Computed values

[r2SCAN meta-GGA] Li5B2H2 (P-6m2): average volume per atom = 11.7 Å³ per atom
[rev-vdW-DF2] perovskite potassium trifluoromagnesate: formation energy = -3.44 eV atom⁻¹
[PBE0] Na2CO3 (disodium carbonate) (Cc, No. 9): formation energy = -1.80 eV atom⁻¹; vs experimental value: Na2CO3 (C2/m): formation enthalpy -1131 kJ/mol (298 K)
[r2SCAN meta-GGA] CuZn3RhO5 (P3m1, No. 156): average volume per atom = 11.8 Å³ per atom
[r2SCAN, for one domain at 0 K] CaZrO3 (calcium zirconium trioxide) (R3c, No. 161): magnitude of d_33 along [001] = 11.9 pC/N
[r2SCAN+rVV10] Li3MgCd2As3 (I-4m2, No. 119): formation energy = -0.67 eV atom⁻¹
[r2SCAN meta-GGA] Na3TbCd2Pb2 (Fmm2, No. 42): average volume per atom = 26.0 Å³ per atom
[r2SCAN+rVV10] CsBePO4 (caesium beryllium phosphate) (Pnma, No. 62) (remark: without LO-TO splitting): highest phonon wavenumber at q = 0 (without LO–TO splitting) = 1211 cm-1